Computed values

Formula	Space group	System	Functional	Remark	Result	observed
MgZnGaAl3O8	R3m	-	r²SCAN	doubtful: it includes the strain energy of another functional's geometry	energy of mixing from Zn2GaAl3O8 and Mg2GaAl3O8 in the R-3m structure -1.457 meV/atom	-
GeSb₂SeTe₃	-	Vac_{Te}⁰ (next to 3 Ge and 3 Sb) in a sheet, 28-atom cell	GGA-PBE	doubtful	electron affinity 4.65 eV	-
monoclinic KO₃Cl	P2₁/m	-	r²SCAN+rVV10	doubtful: it includes the strain energy of another functional's geometry	energy of formation -0.89 eV per atom	formation enthalpy = -93.5 kcal/mol (monoclinic, 298 K)
HfZrH4	C2/m	(010) surface, 3.5 Å film	GGA-PBEsol	-	work function 2.22 eV	-
TmZn	Pm3̄m	(110) surface, 4.9 Å film	DFT-LDA	-	density of states within about 0.2 eV of the Fermi level 5.396 states/eV per atom; spin polarisation near the Fermi level -85.66 %; largest spin moment on one atom 1.159 μB	-
BN	P-6m2	sheet, 4 layers	r²SCAN+rVV10	doubtful	electron affinity 1.22 eV	BN (cubic, F-43m): electron affinity = -0.3 eV
ordered GaSe₀.₇₅S₀.₂₅	Cm	-	DFT-LDA	-	mean electron mass 0.12 electron masses	-
GaS	-	Vac_{Ga}⁰ in a sheet, 36-atom cell	GGA-PBE	-	height between the outermost atoms 4.705 Å; mean outward shift of the defect site's first shell of neighbours 0.117 Å; largest shift of a host atom 0.797 Å	-
NbP	I41md	(110) surface, 8.2 Å film	rSCAN	-	ionization potential 4.04 eV	-
KRb3Se2Br6Cl6	R3m	Sb substituting for Se (site 2 of 2), 1 in 4	GGA-PBE	doubtful: the moment doesn't fit the electron count, so bands are partly filled on this k-mesh	computed widest gap near the Fermi level 0.728 eV; computed gap between filled and empty levels 0.000 eV	-
LiAlS2	R3m	-	PET-OMAD-S (machine-learned potential)	-	bulk modulus 44 GPa	-
NbN	-	(101̄0)-oriented film, about 10 Å thick, with Mo for the outermost Nb	HSE	-	computed band gap 0.00 eV	-
LaCu₃Pt₂	P6/mmm	-	PET-OMat-S (machine-learned potential)	-	bulk modulus 126 GPa	-
SrCa2MgPb2	Pmn21	(100) surface, 10.2 Å film	HSE	doubtful: the step to a band edge, which was taken from another method's bands, may not hold here	computed band gap 0.00 eV	-
TiAlN₂	P3m1	-	PET-OMat-S (machine-learned potential)	-	lowest optical phonon at the zone centre (negative if imaginary) 200.3 cm⁻¹	-
wurtzite CdS	-	(112̄0) surface, 8.4 Å film	PBE0@PBE	-	computed smallest direct gap 3.432 eV	bulk CdS (hexagonal, P63mc): band gap = 2.42 eV